First-principles data

A (011)-oriented surface of orthorhombic magnesium orthoborate in Pnnm was studied in r²SCAN+rVV10, where its specific surface energy equals 1.09 J m⁻². Within r²SCAN, a (11-20)-oriented surface of rhombohedral Ga$_{4}$CdAs$_{4}$Se in R3m is found to have a specific surface energy of 0.60 J m⁻². The (10-1) surface of La7Cu16InO32 in C2 was studied in r²SCAN, where its specific surface energy equals 1.23 J m⁻². A (102)-oriented surface of tetragonal SnCd$_{2}$SiAs$_{4}$ in I-4 was studied in r²SCAN+rVV10, where its specific surface energy equals 0.74 J m⁻². Within r²SCAN, a (100)-oriented surface of skutterudite Ru$_{4}$LaSb$_{12}$ is found to have a specific surface energy of 0.93 J m⁻². Within r²SCAN+rVV10, a (131)-oriented surface of orthorhombic Sc$_{2}$YO$_{4}$ in Cmcm is found to have a specific surface energy of 1.49 J m⁻². A (101)-oriented surface of orthorhombic lithium tetrabromopalladate(II) in Cmce was studied in r²SCAN+rVV10, where its specific surface energy equals 0.33 J m⁻². Within r²SCAN, the (010) surface of Hf2Ni2Si3 in Cmcm (no spin) is found to have a specific surface energy of 1.37 J m⁻². A (001)-oriented surface of tetragonal Nb$_{3}$Ta$_{5}$ in P4/mmm was studied in r²SCAN, where its specific surface energy equals 2.52 J m⁻². A (110)-oriented surface of monoclinic GeVF$_{5}$ in C2/c was studied in r²SCAN, where its specific surface energy equals 0.08 J m⁻². Within r²SCAN+rVV10, a (130)-oriented surface of orthorhombic Zn$_{3}$TeSe$_{2}$ in Imm2 is found to have a specific surface energy of 0.64 J m⁻². Within r²SCAN+rVV10, a (100)-oriented surface of orthorhombic silicon diselenide in Ibam is found to have a specific surface energy of 0.14 J m⁻². Within r²SCAN, the (10-1) surface of Ba8Sr7CaBi8In8O48 in P1 (remark: may be polar) is found to have a specific surface energy of 1.10 J m⁻². Within r²SCAN, a (010)-oriented surface of monoclinic SnBa$_{2}$S$_{4}$ in P2$_{1}$/c is found to have a specific surface energy of 0.34 J m⁻². A (001)-oriented surface of triclinic Mo$_{8}$Ca$_{7}$SrBa$_{8}$F$_{56}$ in P1 was studied in r²SCAN+U, where its specific surface energy equals 0.52 J m⁻². A (10-13)-oriented surface of trigonal AlLaSi$_{2}$ in P-3m1 was studied in r²SCAN, where its specific surface energy equals 0.92 J m⁻².